Calculated properties

Crystal  Symmetry  Case  Functional  Conduction-electron plasma energy [eV]
Ta3N4  Pm-3m  -  r2SCAN, from the optical spectrum  7.78
LiAuZn2  Fm-3m  wavelength: 633, thickness: 10  r2SCAN, from the optical spectrum  8.63
Nb2NS2  P-3m1  wavelength: 633, thickness: 10  r2SCAN, from the optical spectrum  4.10
pyrite-type PtBi2  -  -  r2SCAN+rVV10, from the optical spectrum  3.34
SrPtCd  P-62m  wavelength: 633, thickness: 10  r2SCAN, from the optical spectrum  4.08
SrMg2Cd2  I4/mmm  wavelength: 300, thickness: 10  PBEsol, from the optical spectrum  6.28
SrCaPt2P2  P-3m1  -  r2SCAN+rVV10, from the optical spectrum  5.24
Nb4Tc3Pd  Im-3m  -  r2SCAN+rVV10, from the optical spectrum  5.29
Sr3Pd3GeP2  P-6m2  -  r2SCAN+rVV10, from the optical spectrum  5.03
CaMgTl2  Fm-3m  -  r2SCAN, from the optical spectrum  5.40
Mg5Ti2Si2C  P-3m1  -  r2SCAN, from the optical spectrum  4.57
Re2O3NF2  Pmmm  -  r2SCAN+rVV10, from the optical spectrum  5.74
MgCu2Al  Fm-3m  -  r2SCAN, from the optical spectrum  7.77
K8OF3  R-3m  -  r2SCAN+rVV10, from the optical spectrum  2.51
AgAuTe2  P-3m1  -  r2SCAN+rVV10, from the optical spectrum  5.93
Ta2BSe2  R-3m  -  r2SCAN+rVV10, from the optical spectrum  3.95
CoSe2Cl2  P2/m  -  r2SCAN+rVV10, from the optical spectrum  2.47
AcTe2  P4/nmm  wavelength: 633, thickness: 10  r2SCAN, from the optical spectrum  4.82
Ca5Au4Te3  P-3m1  -  r2SCAN+rVV10, from the optical spectrum  2.33
Sn2As12P7  P-3  wavelength: 633, thickness: 10  r2SCAN, from the optical spectrum  2.40
Zr2Ag2Al  I4/mmm  -  r2SCAN, from the optical spectrum  4.59
LiMg2Ru  Fm-3m  -  r2SCAN, from the optical spectrum  4.55
Ta2Si3Te  Cmcm  -  r2SCAN+rVV10, from the optical spectrum  3.32
Na2Nb3O6  P-62m  -  r2SCAN, from the optical spectrum  2.17
BaSn4P5  R-3m  -  r2SCAN, from the optical spectrum  3.60
Rb2AuTl  Fm-3m  wavelength: 633, thickness: 10  PBEsol, from the optical spectrum  4.45
Y3AsS2  Immm  -  r2SCAN, from the optical spectrum  5.57
CsTlPo4  P4/mmm  -  r2SCAN+rVV10, from the optical spectrum  6.56
Li2Mg4Hf9N14  P-3m1  -  r2SCAN+rVV10, from the optical spectrum  3.60
LiMgCdIn  F-43m  -  r2SCAN, from the optical spectrum  5.69
Sr4NiAu  Pmc21  -  r2SCAN, from the optical spectrum  2.57
YCuSi2  Cmcm  -  r2SCAN, from the optical spectrum  3.47